Crystal, System, Theory, Remark, Segregation energy relative to a substitutional site in bulk RuAl (negative = favorable segregation) [eV]
Si substituting for Ru at the Σ7 (321)[1̄11] symmetric tilt grain boundary in CsCl-type RuAl, "on a Ru site at a distance of 1.5 Å from the grain boundary plane, 1 solute atom per 1.00 nm² of boundary", r2SCAN, not checked against measurements; the solute relaxes over 1 Å off that site, -0.50